## Zr₂N₂S(0001) (P6₃/mmc)/CoF₂(100) (P4₂/mnm) heterojunction
r²SCAN+rVV10 with HSE06 band edges results
valence offset (film less substrate): 1.84 eV
conduction offset (film less substrate): -1.70 eV